DFT results

According to PBEsol, CdS2Zn (P3m1, no. 156) (with the lattice vectors of CdZnSe2) has a minimum optical phonon frequency ω_min at the Γ point (imaginary modes negative) of 60.93 cm-1.